compound	symmetry	case	functional	remark	result
Nb-Ru-Ni-Al compound NbRuNiAl	F-43m	(110) surface plane, 10.7 Å thick	DFT-r2SCAN	-	mean distance to the nearest neighbour 2.552 Å; distance between the film's outermost nuclei 8.676 Å; shortest distance between two atoms 2.454 Å
strontium indium phosphide SrInP	P4/nmm	(100) surface plane, 10.7 Å thick	DFT-r2SCAN	-	mean distance to the nearest neighbour 2.641 Å; distance between the film's outermost nuclei 8.715 Å; shortest distance between two atoms 2.403 Å
(010) Sc3SiSe2 surface	Immm	10.8 Å thick	DFT-r2SCAN	-	mean distance to the nearest neighbour 2.653 Å; distance between the film's outermost nuclei 8.450 Å; shortest distance between two atoms 2.551 Å
CoPt2Ni4	R3m	(11-20) surface, 6.5 Å film	DFT-r2SCAN	-	mean distance to the nearest neighbour 2.437 Å; distance between the film's outermost nuclei 5.375 Å; shortest distance between two atoms 2.308 Å
potassium silver carbide KAgC2	P4/mmm	(110) surface plane, 6.0 Å thick	DFT-HSE06	-	mean distance to the nearest neighbour 1.889 Å; distance between the film's outermost nuclei 3.142 Å; shortest distance between two atoms 1.238 Å
Cu-Al compound CuAl5	Pmmm	(110) surface plane, 11.2 Å thick	DFT-r2SCAN	-	mean distance to the nearest neighbour 2.704 Å; distance between the film's outermost nuclei 9.284 Å; shortest distance between two atoms 2.608 Å
manganese gallium silicide MnGaSi	I4/mmm	(101) surface plane, 8.7 Å thick	DFT-r2SCAN	doubtful	mean distance to the nearest neighbour 2.395 Å; distance between the film's outermost nuclei 8.270 Å; shortest distance between two atoms 2.327 Å
Pt2In3	P-3m1	(10-10) surface, 3.9 Å film	DFT-r2SCAN	-	mean distance to the nearest neighbour 2.649 Å; distance between the film's outermost nuclei 3.048 Å; shortest distance between two atoms 2.646 Å
W-Mo-Al compound WMo2Al8	C2/m	(100) surface plane, 4.5 Å thick	DFT-r2SCAN	-	mean distance to the nearest neighbour 2.605 Å; distance between the film's outermost nuclei 3.735 Å; shortest distance between two atoms 2.343 Å
(11-20) SnGe8C surface	R3m	5.9 Å thick	DFT-r2SCAN	-	mean distance to the nearest neighbour 2.303 Å; distance between the film's outermost nuclei 5.261 Å; shortest distance between two atoms 1.524 Å
Ti-Nb compound Ti2Nb	-	film, in (001) orientation,, ~13 Å thick, outermost Ti replaced by Ta	DFT-PBEsol	-	mean distance to the nearest neighbour 2.758 Å; height between the outermost atoms 11.63 Å; distance from a replaced site to the nearest atom of the rest of the film 2.718 Å
tantalum chromium aluminum carbide TaCrAlC	P-6m2	(11-20) surface plane, 7.4 Å thick	DFT-r2SCAN	-	mean distance to the nearest neighbour 2.192 Å; distance between the film's outermost nuclei 6.023 Å; shortest distance between two atoms 1.946 Å
Ca2Ir2In	P4/mbm	(100) surface, 13.7 Å film	DFT-r2SCAN	-	mean distance to the nearest neighbour 2.696 Å; distance between the film's outermost nuclei 12.98 Å; shortest distance between two atoms 2.404 Å
La-Y-Sn compound La4YSn3	I4/mcm	(101) surface plane, 5.6 Å thick	DFT-r2SCAN	-	mean distance to the nearest neighbour 3.153 Å; distance between the film's outermost nuclei 4.164 Å; shortest distance between two atoms 3.039 Å
TaRuAu	I4mm	(100) surface, 13.2 Å film	DFT-r2SCAN	-	mean distance to the nearest neighbour 2.604 Å; distance between the film's outermost nuclei 11.86 Å; shortest distance between two atoms 2.412 Å
yttrium rhodium gallium silicide Y3RhGa3Si2	P-62m	(10-10) surface plane, 11.8 Å thick	DFT-r2SCAN	-	mean distance to the nearest neighbour 2.685 Å; distance between the film's outermost nuclei 10.62 Å; shortest distance between two atoms 2.590 Å
SnZnSSe	R3m	sheet, 1 layer	rev-vdW-DF2	-	mean distance to the nearest neighbour 2.500 Å; height between the outermost atoms 4.911 Å; lattice constant a 3.889 Å
Ru-Pt-Ga compound Ru2PtGa3	-	film, in (010) orientation,, thickness ≈ 13 Å, indexed as {110} in the underlying cubic cell, Cu substituted for the outermost Ru	DFT-PBEsol	-	mean distance to the nearest neighbour 2.588 Å; height between the outermost atoms 11.11 Å; distance from a replaced site to the nearest atom of the rest of the film 2.586 Å
SrAg2Te2	C2/c	(001) surface, 6.8 Å film	DFT-HSE06	-	mean distance to the nearest neighbour 2.927 Å; distance between the film's outermost nuclei 3.978 Å; shortest distance between two atoms 2.850 Å
La3N2S	P-3m1	(11-20) surface, 5.7 Å film	DFT-r2SCAN	-	mean distance to the nearest neighbour 2.408 Å; distance between the film's outermost nuclei 4.333 Å; shortest distance between two atoms 2.166 Å
lanthanum rhodium selenide La3RhSe2	I4/mmm	(110) surface plane, 12.1 Å thick	DFT-r2SCAN	-	mean distance to the nearest neighbour 2.851 Å; distance between the film's outermost nuclei 9.476 Å; shortest distance between two atoms 2.674 Å
(11-20) ordered Hf0.75Ti0.25As surface	P3m1	7.4 Å thick	DFT-PBEsol	-	mean distance to the nearest neighbour 2.550 Å; distance between the film's outermost nuclei 6.262 Å; shortest distance between two atoms 2.424 Å
(100) ordered In0.8Al0.2P surface	I-4m2	4.1 Å thick	DFT-HSE06	-	mean distance to the nearest neighbour 2.430 Å; distance between the film's outermost nuclei 2.655 Å; shortest distance between two atoms 2.282 Å
ZrCuGa	P-6m2	(11-20) surface, 10.4 Å film	DFT-r2SCAN	-	mean distance to the nearest neighbour 2.540 Å; distance between the film's outermost nuclei 8.564 Å; shortest distance between two atoms 2.398 Å
(010) Cd2HgSeTe2 surface	Cm	4.5 Å thick	DFT-HSE06	-	mean distance to the nearest neighbour 2.651 Å; distance between the film's outermost nuclei 2.983 Å; shortest distance between two atoms 2.578 Å
Mg-Zr-Sn compound MgZrSn	-	film, in (001) orientation,, thickness: approx. 8 Å, indexing: ordered cell, substitution: Si for outermost Sn	DFT-PBEsol	-	mean distance to the nearest neighbour 2.901 Å; height between the outermost atoms 4.972 Å; distance from a replaced site to the nearest atom of the rest of the film 2.903 Å
(110) B2NP surface	Pmc2_1	5.0 Å thick	DFT-HSE06	-	mean distance to the nearest neighbour 1.558 Å; distance between the film's outermost nuclei 5.503 Å; shortest distance between two atoms 1.460 Å
titanium tungsten boride Ti2WB2	-	film, in (100) orientation,, thickness: approx. 9 Å, indexing: ordered cell, substitution: Sc for outermost Ti	DFT-PBEsol	-	mean distance to the nearest neighbour 2.080 Å; height between the outermost atoms 8.380 Å; distance from a replaced site to the nearest atom of the rest of the film 2.388 Å
(110) Heusler ErPd2In surface	-	9.4 Å thick	DFT-PBEsol	-	mean distance to the nearest neighbour 2.794 Å; distance between the film's outermost nuclei 7.681 Å; shortest distance between two atoms 2.779 Å
Ta-Au compound Ta2Au	Fmmm	(010) surface plane, 10.6 Å thick	DFT-r2SCAN	-	mean distance to the nearest neighbour 2.797 Å; distance between the film's outermost nuclei 8.605 Å; shortest distance between two atoms 2.770 Å
cesium potassium gold arsenide Cs3K2AuAs2	R-3m	(11-20) surface plane, 6.0 Å thick	DFT-r2SCAN	-	mean distance to the nearest neighbour 3.002 Å; distance between the film's outermost nuclei 4.179 Å; shortest distance between two atoms 2.481 Å
silver tin selenide AgSn4Se5	I4/m	(110) surface plane, 6.5 Å thick	DFT-r2SCAN	-	mean distance to the nearest neighbour 2.686 Å; distance between the film's outermost nuclei 4.899 Å; shortest distance between two atoms 2.574 Å